Calculated properties

formula  space group  system  theory  remark  result
gaseous C5Me5  -  name: pentamethylcyclopentadienyl radical  binary-encounter-Bethe (BEB) theory on G0W0 levels//ωB97X-D3(BJ)  not checked against measurements  total electron impact ionisation cross-section at 50 eV 26.2 Å²; total electron impact ionisation cross-section at 70 eV 27.4 Å²; total electron impact ionisation cross-section at 100 eV 26.4 Å²; total electron impact ionisation cross-section at 200 eV 20.6 Å²; total electron impact ionisation cross-section at 500 eV 11.9 Å²; total electron impact ionisation cross-section at 1000 eV 7.18 Å²
amorphous In-Ga-Zn-O (In:Ga:Zn = 1:3:2)  -  O atom (neighbours Zn at 1.91 Å (which has 4 O), Zn at 1.93 Å (4 O), Zn at 2.01 Å (4 O), Ga at 2.23 Å (5 O)), non-defective cell, melt-quench realization 5, spectrum broadened by 1 eV, photon energies calibrated using the experimental ZnO peak  r2SCAN with a full core hole  such values missed their lab check; a learned potential made the glass  leading-edge position of the O K-edge XAS at σ_abs = 0.25 Mb 531.92 eV; O K-edge XAS centroid (528–548 eV) 538.81 eV; O K-edge XAS peak position (1st of 2 peaks) 534.4 eV; O K-edge NEXAFS peak energy (2nd peak out of 2) 540.3 eV
rutile TiO₂  No. 136  Ni dopant on a Ti site (Ni(Ti)), charge -2, spin 1, about D2h symmetry, nucleus: Ti with 6 O at 1.87 to 2.01 Å, 2.9 Å from the atom with the most spin, mean of 2 alike  PBEsol on HSE06 geometries  -  local spin population from Voronoi analysis 0.001 electrons
perovskite BaTiO₃ with 1 Ti replaced by Ta and 1 O by N in a supercell of 8 formula units  -  lowest-energy configuration found, zero stress, space group Cm, pseudocubic axes with a ≤ b ≤ c  r2SCAN+rVV10  not checked against measurements  a-axis length 4.007 Å; lattice constant b 4.007 Å; cell parameter along the c axis 4.050 Å; V_cell/Z 65.01 Å^3; avg. ∠M–X–M (X = anion linking MX₆ octahedra) 172.5 degrees; maximum lattice angle deviation from 90° 0.1 degrees
cubic perovskite TiSrO₃  -  Ag dopant on a Ti site (Ag(Ti))  r2SCAN with HSE06 band edges  -  ZPL energy for hole capture by the -2 charge state 1.86 eV; relaxation energy E_rel (hole capture, initial charge -2) 0.78 eV; ⟨ħω⟩ (h⁺ capture, initial q = -2) 76 meV; lower limit of the Huang-Rhys parameter for hole capture at q = -2 10.2; classical hole capture barrier (q = -2) 0.38 eV; FWHM at 300 K of the luminescence from hole capture by a centre of charge -2 0.60 eV
gaseous NF  -  name: nitrogen monofluoride  binary-encounter-Bethe (BEB) theory on Hartree-Fock orbitals with an ωB97M-V threshold  this method missed its lab check  maximum total electron ionization cross section σ_max 2.59 Å²
gas-phase dissociative ionization e⁻ + Sc(NHMe)3 → Sc(NHMe)2 + NHMe⁺ (rearranged) + 2 e⁻  -  -  B2GP-PLYP-D3(BJ)//ωB97X-D3(BJ)  not checked against measurements  thermochemical threshold at 0 K 9.98 eV
saddle point for the gas-phase BBr₃ + SiH₂Cl₂ → BBr₂SiHCl₂ + HBr silylation reaction  -  reaction path with spin multiplicity 1  ωB97X-D3(BJ)  -  d(B–Br) of the breaking bond 2.33 Å; Mayer bond order of the scissile boron–bromine bond 0.62; d(H–Si) of the breaking bond 2.00 Å; Mayer bond order of the scissile hydrogen–silicon bond 0.17; incipient B–Si bond distance 2.08 Å; Mayer bond order of the forming B-Si bond 0.72